Calculated properties

crystal  space group  system  observed  method  remark  result
ordered Sn0.2Ge0.8S0.2Te0.8  R3m, rhombohedral  -  -  LDA  doubtful: it includes the strain energy of another functional's geometry  formation energy from the elements -0.12 eV/atom
8H-zinc(II) sulfide  -  -  ZnS (phase not stated): static permittivity 8.37 (single crystal)  r²SCAN  -  static dielectric constant 8.5
GdYBr6  -  two-dimensional crystal, ε_biax = +0.5% in plane  -  GGA-PBE  -  ionization potential 7.56 eV
PbGeCSe  P3m1  -  -  rev-vdW-DF2  -  density of states N(E) averaged over approximately E_F ± 0.2 eV 0.361 states/eV per atom; mean magnitude of the group velocity on the Fermi surface 7.789 10⁵ m/s